Simulation summary

manganese selenophosphate (R-3, rhombohedral), sheared by +1.5% between the [11-20] and [1-100] axes | rev-vdW-DF2 (remark: doubtful) | hole effective mass (harmonic mean over directions): 1.080 m0
tungstia (Pm-3m, cubic), under biaxial strain of +0.75% in the (110) plane | DFT-PBEsol (remark: doubtful) | hole effective mass (harmonic mean over directions): 1.694 m0
B<sub>2</sub>Nb<sub>2</sub>SO<sub>7</sub> (Cm, monoclinic), under biaxial strain of -1% in the (010) plane | DFT-PBE | hole effective mass (harmonic mean over directions): 1.283 m0 | strain energy per atom: 2.791 meV per atom | average of the two in-plane principal stresses (tension taken as positive): -4.342 GPa
AuAlCl4 (C2/m), at 3 GPa | GLLB-SC | hole effective mass (harmonic mean over directions): 2.348 m0
chalcopyrite zinc silicon diphosphide | DFT-PBE | hole effective mass (harmonic mean over directions): 0.266 m0 [experimental value: hole mass = 0.4 m_e (300 K, Hall effect)]
Ga<sub>7</sub>P<sub>4</sub>As<sub>3</sub> (R3, rhombohedral) | revPBE | hole effective mass (harmonic mean over directions): 0.172 m0
rhombohedral LaAlO3 (R-3c), +1% biaxial strain in the (11-20) plane | DFT-PBEsol | hole effective mass (harmonic mean over directions): 1.380 m0 | strain energy per atom: 2.167 meV per atom | average of the two in-plane principal stresses (tension taken as positive): 3.591 GPa
B2AsPO8 (I-4) | LDA+U (remark: doubtful) | hole effective mass (harmonic mean over directions): 4.029 m0
cadmium zinc tin oxide CdZnSnO<sub>4</sub> (Pmc2<sub>1</sub>, orthorhombic) | DFT-PBEsol | hole effective mass (harmonic mean over directions): 2.085 m0
titanium manganese oxide TiMnO<sub>4</sub> (Pmn2<sub>1</sub>, orthorhombic) | DFT-r2SCAN (remark: not the ground state; doubtful) | hole effective mass (harmonic mean over directions): 4.546 m0
aluminium nitride, sheared by +1.2% between the [0001] and [11-20] axes | DFT-PBEsol | hole effective mass (harmonic mean over directions): 0.629 m0 | strain energy per atom: 0.508 meV per atom | τ: 1.290 GPa
ScGa<sub>2</sub>PO<sub>7</sub> (Cm, monoclinic) | PW91 (remark: doubtful) | hole effective mass (harmonic mean over directions): 4.913 m0
MgZn2O3 (P63mc), +3% biaxial strain in the (10-10) plane | DFT-PBE | hole effective mass (harmonic mean over directions): 0.917 m0 | strain energy per atom: 12.01 meV per atom | average of the two in-plane principal stresses (tension taken as positive): 5.314 GPa
NaSbTe<sub>2</sub> (R-3m, rhombohedral), uniaxially strained by +3.6% along [0001] | DFT (LDA) | hole effective mass (harmonic mean over directions): 0.589 m0 | strain energy per atom: 3.665 meV per atom | longitudinal stress in uniaxial tension (+) or compression (−): 1.163 GPa
yttrium lutetium tantalum oxide YLuTa<sub>2</sub>O<sub>8</sub> (C2, monoclinic) | mBJ | hole effective mass (harmonic mean over directions): 2.422 m0
barium gallium tantalum oxide Ba<sub>2</sub>GaTaO<sub>6</sub> (P4/mmm, tetragonal) | TPSS (remark: doubtful) | hole effective mass (harmonic mean over directions): 1.383 m0
scandium indium oxide ScIn<sub>3</sub>O<sub>6</sub> (R32, rhombohedral), R32 ordered phase, 50% dissimilar pairs | TPSS (remark: doubtful) | hole effective mass (harmonic mean over directions): 2.020 m0
titanium orthosilicate (Pmn2<sub>1</sub>, orthorhombic) | DFT-PBEsol | hole effective mass (harmonic mean over directions): 1.685 m0 | shear modulus (VRH average): 148.0 GPa | VRH Young's modulus: 370.4 GPa | ν<sub>VRH</sub>: 0.251 | longitudinal sound velocity v<sub>l</sub> (polycrystalline): 10.23 km/s
zinc lead oxide ZnPbO<sub>2</sub> (P4mm, tetragonal), uniaxially strained by -3% along [100] | GLLB-SC (remark: doubtful) | hole effective mass (harmonic mean over directions): 0.818 m0
SnSiO<sub>4</sub> (Pmmm, orthorhombic) | PBE+D3(BJ) | hole effective mass (harmonic mean over directions): 1.763 m0
GeSi3 (Pmm2), at 2 GPa | DFT-PBEsol | hole effective mass (harmonic mean over directions): 0.188 m0
Al<sub>4</sub>PAs<sub>3</sub> (Cm, monoclinic) | AM05 | hole effective mass (harmonic mean over directions): 0.248 m0
zinc silicon nitride (P3m1, trigonal), uniaxially strained by -1% along [0001] | DFT (LDA) | hole effective mass (harmonic mean over directions): 0.749 m0 | strain energy per atom: 1.290 meV per atom | longitudinal stress in uniaxial tension (+) or compression (−): -4.107 GPa
yttrium indium nitride YIn<sub>4</sub>N<sub>5</sub> (I4/m, tetragonal), under biaxial strain of +1.5% in the (001) plane | mBJ | hole effective mass (harmonic mean over directions): 0.638 m0
CuLuK2I6 (#225) | DFT-PBEsol | hole effective mass (harmonic mean over directions): 0.578 m0
zirconium titanium oxide Zr<sub>3</sub>Ti<sub>2</sub>O<sub>10</sub> (C2/m, monoclinic) | SCAN | hole effective mass (harmonic mean over directions): 0.966 m0
Al3B5N8 (Cm), +2% uniaxial strain along [100] | GLLB-SC (remark: doubtful) | hole effective mass (harmonic mean over directions): 0.728 m0
cubic perovskite strontium hafnium oxide | DFT-PBE (remark: doubtful) | hole effective mass (harmonic mean over directions): 1.297 m0
Mg<sub>6</sub>SSe<sub>4</sub>Te (P3m1, trigonal) | DFT-PBEsol | hole effective mass (harmonic mean over directions): 0.475 m0
SnSi<sub>7</sub>C<sub>8</sub> (Cm, monoclinic) | DFT (LDA) | hole effective mass (harmonic mean over directions): 0.717 m0
perovskite cadmium metastannate, uniaxial strain ∥ [010]: +2.25%, transverse dimensions constant | DFT-PBE | hole effective mass (harmonic mean over directions): 2.361 m0 | strain energy per atom: 4.171 meV per atom | longitudinal stress in uniaxial tension (+) or compression (−): 4.942 GPa
CaMgAsI (Pmm2, orthorhombic) | DFT-PBEsol (remark: doubtful) | hole effective mass (harmonic mean over directions): 1.895 m0